DFT results

rev-vdW-DF2 run on direct CO dissociation (CO* → C* + O*) on O-covered Ru(0001) with 11.8 O adatoms per nm² before reaction, simulation cell of 1.02 nm² in the surface plane finished: r(C···O) of the scissile bond in the transition structure = 1.90 Å, magnitude of the imaginary frequency at the transition state in the rigid-slab approximation = 480 cm^-1, Q_ads^TS (Bader, net) = -0.91 e, zero-point energy contribution to the forward activation barrier = -0.06 eV
scalar-relativistic r2SCAN run on P–Ir pair (neutral atoms, isolated), collision: head-on, energy: CM frame, electronic state: lowest found (remark: not checked against measurements) finished: minimum internuclear distance at a collision energy of 1000 eV = 0.580 Å, minimum internuclear distance at a collision energy of 3000 eV = 0.4082 Å